DFT results

Q: What does r²SCAN shifted to the HSE06 gap give for GdYAg₂O₄ in P3̄m1, #164?
A: The real part of the refractive index at 589 nm with the electric field perpendicular to c is 2.20 and the nc(589 nm) is 2.10.